DFT results

PET-OMat-S (machine-learned potential) gives IrNi3Ge2Si2 (Pm) a lowest optical phonon frequency at Γ (imaginary shown as negative) of 96.39 cm⁻¹.